Simulation summary

| crystal | space group | system | functional | remark | result |
|---|---|---|---|---|---|
| zincblende GaP | No. 216 | H interstitial next to Mg at the Ga position, q = 0, point group Cs | r²SCAN | the cell may be too small | bond length H-P (at the defect, 64-site cell, one k-point) 1.414 Å; bond length Mg-H (at the defect, 64-site cell, one k-point) 1.908 Å; net spin moment 0 μB |
| TiSi | No. 62 | Mo diffusing by the vacancy mechanism, substituting for Ti, with an Ti vacancy partner, cell setting b < c < a, rich conditions bounded by the elemental phases or by spontaneous vacancy formation, other compounds neglected | PBEsol on r2SCAN geometries | the same calculation in r2SCAN missed its lab check; diffusion in real samples may be far faster | activation energy of diffusion with equilibrium vacancies (Ti-rich) 7.11 eV; activation energy of diffusion with equilibrium vacancies (Si-rich) 5.40 eV |
| Si–N bond scission by N(CH₃)₄⁺/OH⁻ in water for the Si(NH₂)(OH)₂-NH₂ cluster model of silicon nitride | - | associative reaction path, 1 M etchant as a preformed complex, 3 added explicit waters | LC-ωPBE-D3(BJ)/SMD//B3LYP-D4 | this method missed its lab check | Gibbs energy of the product complex relative to the separated reactants (25 °C) -52.1 kJ/mol |
| 2H-AlN | - | W at the Al position, charge -1, spin 2, about Cs symmetry, nucleus: W with 4 N at 2.03 to 2.17 Å, part of the defect and with the most spin | DD-PBE0 on HSE06 geometries | transition-metal guests' couplings missed their lab check; sensitive to the k-mesh; the orbital term is left out, and may be large; the isotropic part lacks core polarization | axial ¹⁸³W hyperfine coupling b (A∥ = a + 2b) -10.8 MHz |
| bare α-Al2O3(0001) | - | ordered monolayer of the thiol C12H23F3S (R-SH → RS* + H*, R = 12,12,12-trifluorododecyl, H* on a surface anion), 3.83 molecules per nm², 3 per cell | optB88-vdW on rev-vdW-DF2 geometries | this kind of calculation missed its lab check; such changes were mostly too negative; protons moved, so the layer isn't quite the equation's product; includes a rearrangement of the surface; a surface atom has sunk, which raises the work function, and another form may be as low | change in work function on coating (the step in the vacuum level, with no band bending) 1.92 eV |
| Ag diffusion along the Rh(111)/Al-terminated α-Al₂O₃(0001) coincidence interface | - | 3:1 surface unit cells, twist angle 30°, in-plane strain in Al₂O₃ of -2.2% and -2.2% | GGA-PBEsol | the same calculation in r2SCAN missed its lab check; an idealized interface; the cell's two interfaces act on each other across the thin layer | migration barrier of the pair of substitutional Ag and a vacancy on Rh sites (along [-101]) 1.81 eV; migration barrier of the pair of substitutional Ag and a vacancy on Rh sites (along [1-21]) 1.81 eV |
| SiCl₂SiCl₃ adsorbed on an IrSi(011) slab (axes b < a < c), Si-terminated and precovered with 10.2 P per nm² | - | A = 1.57 nm² | rev-vdW-DF2 | the surface itself rearranges; an adsorbed state may be short-lived | shortest bond from adsorbate Si to surface P 2.27 Å; longest Cl-Si bond length within the adsorbate 2.08 Å; Si-Si bond length within the adsorbate 2.34 Å |
| elementary step Ni(PF₃)₄* → Ni(PF₃)₃* + PF₃* on NiSi(111) (Ni/Si termination) precovered with 2.6 N(CH₃)₂ per nm² | - | A = 1.54 nm² | harmonic transition-state theory on r2SCAN+rVV10//rev-vdW-DF2 | the same calculation in rev-vdW-DF2 missed its lab check on clean surfaces' barriers; no saddle was found on the path; may be too fast, as any rise to the separated fragments isn't counted | log10 of the forward rate constant in s⁻¹ (200 °C) 0.3; log10 of the forward rate constant in s⁻¹ (300 °C) 2.9; log10 of the forward rate constant in s⁻¹ (400 °C) 4.6; log10 of the reaction probability per collision from the gas (300 °C, if the layer doesn't block it) -9.5 |
| cubic Y₂O₃ | - | Ge at the Y position, Y site type: 6 × O at mean 2.28 Å, spin polarization 0 μB at q = +1 and 1 μB at q = 0 | r²SCAN | one charge is never the lowest (negative U); the carrier changes its orbital on the way; one vibration describes it poorly; the host also self-traps holes; from an extrapolated curve; such barriers missed their lab check, and real ones can be far lower | Marcus capture barrier (hole capture at charge 0) 0.27 eV |
| reaction MoH2(EtCp)2* → MoH2(cyclo[C(CHCH3)CHCHCHCH])(EtCp)* + H* on Mo(110) precovered with 9.1 NH per nm² | - | A = 1.75 nm² | harmonic transition-state theory on optB88-vdW//rev-vdW-DF2 | the same calculation in rev-vdW-DF2 missed its lab check on clean surfaces' barriers; the layer rearranges into a higher form than its reference, and a lower one may exist; an adsorbate's ring lies on the surface, and has nearly left its metal; the layer has a lower arrangement that the search missed; may be too fast, as any rise to the separated fragments isn't counted | log10 of the forward rate constant in s⁻¹ (200 °C) 7.1; log10 of the forward rate constant in s⁻¹ (300 °C) 8.0; log10 of the forward rate constant in s⁻¹ (400 °C) 8.7 |
| Mg3CdTe4 | P-43m | Sn on Cd's site, an ordered alloy | r2SCAN+rVV10 with HSE06 band edges | - | zero phonon line (electron capture at charge +1) 1.46 eV; relaxation energy (electron capture at charge +1) 0.31 eV; mean phonon energy (electron capture at charge +1) 22 meV; lower bound on the Huang Rhys factor (electron capture at charge +1) 13.9; classical barrier to nonradiative capture (electron capture at charge +1) 1.07 eV; emission width at 300 K (electron capture at charge +1) 0.31 eV |
| Cu₂O(111) slab with 9.7 HBr per nm² adsorbed on its originally bare surface | - | removal of one surface atom as CuBr(g), cell area 1.24 nm² | HSE06//r2SCAN+rVV10 | not checked against measurements; a rebuilt layer, which a real surface needn't reach; an upper bound | removal energy (at the easiest site found, with any ligands taken from the surface) 1.94 eV |
| P42/nmc-phase HfO₂ with 12.5% Y and 6.25% Ti cation substitution, compensated by vacancies on 3.12% of the O sites | - | fully relaxed, single Hf₂₆Y₄Ti₂O₆₂ SQS | LDA | the same calculation in r2SCAN+rVV10 missed its lab check; the polar phase is strongly distorted; the tetragonal cell is distorted, and is tetragonal only on average | energy relative to the polar Pca21 phase -26.2 meV per formula unit |
| uncovered (111) face of aluminum | - | O atom (in C6H5CoO; bonded to C) of the adsorbed product of the step CoCp(CO)2 → Co(C5H5)(CO)* + CO*, coverage 0.91 × 10¹⁴ cm⁻² | r2SCAN on r2SCAN+rVV10 geometries | the product may have lower forms | Bader charge of O (ground state) -1.20 e; Bader charge of O (with the core hole, counting its charge) -0.77 e; adsorbate's gain of Bader electrons with the core hole (which overstates the charge transfer) 0.80 |
| sphalerite-type GaN with Zn and Sn occupying 4.17% and 4.17% of the cation sublattice, respectively | - | fully relaxed, single Ga₄₄Zn₂Sn₂N₄₈ SQS | GGA-PBEsol | not checked against measurements | lattice constant a 4.520 Å |
| B4 ZnO | - | Ir at the Zn position, charge +2, spin 1/2, about Cs symmetry, nucleus: Ir with 5 O at 1.92 to 2.07 Å, part of the defect and with the most spin | HSE | transition-metal guests' couplings missed their lab check; sensitive to the k-mesh; much of the isotropic part may be the PAW potential's error; the PAW potential made test molecules' isotropic parts too large; rough, as it's sensitive to the k-mesh; the orbital term is left out, and may be large; the isotropic part lacks core polarization; in a test radical the isotropic part was over 25% off the all-electron value | isotropic ¹⁹³Ir hyperfine coupling a -41.3 MHz |
| Ru substituting for Co at the coincidence interface of Si-terminated CoSi2(111) with Ru(0001) | - | A = 0.86 nm² per solute, coincidence lattice of 7:13 surface meshes, azimuthal rotation 5.2°, Ru strained by 2% and 2% | RPBE | the same calculation in r2SCAN missed its lab check; an idealized interface, with no sites tried inside the Ru; the conductor would break within itself first | Rice-Wang change in the work of separation per solute atom (negative if embrittling) (solute on the Ru fracture surface) 3.19 eV |
| hydroxylated monoclinic HfO2(-111), with 2.3 terminal OH and 2.3 bridging OH per nm² | - | V atom (in C6H14O3V; bonded to 3 O, and to 2 O of the surface) of the adsorbed product of the step O-H* + VO(OiPr)3 → O-VO(OiPr)2* + iPrOH, coverage 0.76 per nm² | r2SCAN ΔSCF on r2SCAN+rVV10 geometries | not checked against measurements; the product may have lower forms; less sure for a transition metal in a compound | initial-state part of the V 2p3/2 shift (relative to V bonded to 4 O in gaseous VO(OiPr)3) 0.87 eV |
| nitrogen at the symmetric [-111] tilt boundary Σ7 (321) of fcc iridium | - | interstitial, 3.62 solute atoms/nm² | r²SCAN | - | shortest N-Ir distance 2.01 Å; Bader charge of the N solute -0.95 e; expansion normal to the boundary, relative to the clean one 0.24 Å |
| the aqueous equilibrium [Ce(H2O)8]³⁺ + CO3²⁻ ⇌ [Ce(CO3)(H2O)7]⁺ + H2O | - | ligand, in any protonation state: carbonate | ωB97M-V/C-PCM//B3LYP-D4 with no outer waters | the same calculation in ωB97M-V/SMD missed its lab check | log10 of the binding constant at 25 °C 34.6 |
| Zn substituting for Ni at the Σ3 (111)[1-10] symmetric tilt grain boundary in CsCl-type NiAl | - | boundary loaded with 1.76 solute atoms per nm² | RPBE | not checked against measurements | segregation energy from the same sort of site in bulk NiAl (negative if bound) (most stable site) -0.48 eV |
| short-circuited metal-insulator-metal stack (metal: Pt(111), insulator: wurtzite Al₀.₆₇Sc₀.₃₃N(0001)) | - | 8 cation planes thick, ordered alloy with zigzag chains of the rarer cation, fcc Pt strained to fit the film, abrupt single-domain model, with Hf in place of all the outermost cations at its top interface, polarized away from the top interface, planes counted from the interface that the polarization points away from | r2SCAN+rVV10 | not checked against measurements | out-of-plane polar cation-anion offset in cation plane 1 0.02 Å; out-of-plane polar cation-anion offset in cation plane 2 0.46 Å; out-of-plane polar cation-anion offset in cation plane 3 0.48 Å; out-of-plane polar cation-anion offset in cation plane 4 0.48 Å; out-of-plane polar cation-anion offset in cation plane 5 0.48 Å; out-of-plane polar cation-anion offset in cation plane 6 0.48 Å |
| gaseous SiMe2Cl2 | - | name: dichlorodimethylsilane | binary-encounter-Bethe (BEB) theory on G0W0 levels//ωB97X-D3(BJ) | this method missed its lab check | peak total electron-impact ionization cross section 16.0 Å² |
| h-BN | No. 194 | N-on-B antisite defect next to a B-on-N antisite defect, at the measured lattice, charge +1, spin 1/2, about Cs symmetry, nucleus: N with 3 B at 1.44 to 1.50 Å, 2.65 Å from the atom with the most spin | PBEsol on HSE06 geometries | - | isotropic ¹⁴N hyperfine coupling a 1.30 MHz; axial ¹⁴N hyperfine coupling b (A∥ = a + 2b) 2.81 MHz; quadrupole coupling eQVzz/h of ¹⁴N 0.11 MHz; net spin on the atom (in its Voronoi cell) 0.054 electrons |